hybrid DFT (HSE06) predicts that Zn6SeS5 in P31m (remark: doubtful: it includes the strain energy of another functional's geometry) has an alloy formation enthalpy from the P63mc parent compounds ZnS and ZnSe of 3.659 meV per atom.